Simulation summary

O3 adsorbed on α-cristobalite SiO2(101) with 4.9 F per nm² (coverage 0.61 per nm², intact) was studied in rev-vdW-DF2//r2SCAN+rVV10 (remark: not checked against measurements), where its E_ad (negative values indicate attraction to the surface) equals -0.20 eV.